According to revPBE, GaScO3 (R-3) (remark: doubtful: it includes the strain energy of another functional's geometry) has a ΔE_mix vs. R-3 Ga2O3 and R-3 Sc2O3 of -11.00 meV atom⁻¹.